crystal & symmetry & system & functional & result & experiment \\
\hline
Sc4ZrNi2Bi & Fmmm & - & r2SCAN & lattice constant a 9.840 Å; lattice constant b 9.845 Å; lattice constant c 13.53 Å & - \\
hexagonal Pm2O3 & - & - & r2SCAN & lattice constant a 3.806 Å; lattice constant c 5.975 Å & a = 3.802, c = 5.954 Å (hexagonal A-type) \\
Ca2 O8 Ru3 & C2/m & - & PBEsol & lattice constant a 11.18 Å; lattice constant b 5.647 Å; lattice constant c 5.364 Å & - \\
Ag1 Ga1 O1 S1 & P2_1/c & - & PBEsol & lattice constant a 9.232 Å; lattice constant b 5.336 Å; lattice constant c 5.921 Å; density 5.224 g/cm³; mean distance to the nearest neighbour 2.091 Å; β of the conventional cell 100.4 ° & - \\
Fe1 Pt4 & I4/m & - & r2SCAN & lattice constant a 6.154 Å; lattice constant c 3.920 Å; density 18.71 g/cm³; mean distance to the nearest neighbour 2.724 Å; mean distance from Pt to its 12 nearest neighbours 2.761 Å & - \\
Hf1 Sb1 Y1 & P4/nmm & - & r2SCAN & lattice constant a 4.286 Å; lattice constant c 8.175 Å & - \\
half-Heusler TiIrAs & - & - & r2SCAN & lattice constant a 5.901 Å & - \\
Ag1 Cu1 Fe1 O4 & Imma & - & PBEsol & lattice constant a 5.576 Å; lattice constant b 5.643 Å; lattice constant c 9.692 Å & - \\
MgCd3Hg3S7 & Cm & - & r2SCAN & lattice constant a 18.08 Å; lattice constant b 4.155 Å; lattice constant c 10.14 Å; β of the conventional cell 112.0 ° & - \\
La1 Mg2 Pt2 & I4/mmm & Pt-site Au (Au(Pt)), site fraction 1/10 & r2SCAN & lattice constant a 4.131 Å; lattice constant c 12.48 Å; mean distance from the doped site to its 5 nearest neighbours 2.745 Å; change in volume per atom 0.782 % & - \\
Au3 Cu1 & C2/m & Au-site Pt (Pt(Au)) (site 2 of 3), site fraction 1/24 & r2SCAN & lattice constant a 5.635 Å; lattice constant b 5.631 Å; lattice constant c 8.579 Å; mean distance from the doped site to its 12 nearest neighbours 2.801 Å; change in volume per atom -0.593 % & - \\
Bi2 Ca1 In2 & P6_3/mmc & - & PBEsol & lattice constant a 4.585 Å; lattice constant c 18.43 Å & - \\